| formula | system | theory | remark | C_Q(¹⁷O) [MHz] |
|---|---|---|---|---|
| amorphous InGaZnO$_{4}$ quenched at 270 K/ps | O atom (bonded to 1 In, 1 Ga and 2 Zn; to 1 In, 1 Ga and 1 Zn without the defect; 3.51 Å from the defect) at an O vacancy (charge +2; the missing O was bonded to 1 In, 1 Ga and 1 Zn; nearest metals In at 1.9 Å, Zn at 2.0 Å, Ga at 2.5 Å, Ga at 3.1 Å and Ga at 3.3 Å) | LAK on r²SCAN geometries | such values missed their lab check; a learned potential made the glass | -3.27 |